First-principles data

PBEsol on HSE06 geometries predicts that the point defect Tc_Sn in rutile SnO₂ (space group P4₂/mnm) (charge +1, spin 1, about C2h symmetry, nucleus: Sn with 6 O at 2.05 to 2.13 Å, 3.74 Å from the atom with the most spin, mean of 2 alike) (remark: the isotropic part lacks core polarization) has a ¹¹⁹Sn isotropic hyperfine parameter of -56.4 MHz and an axial component b of the tin-119 hyperfine tensor (A∥ = A_iso + 2b) of -2.95 MHz.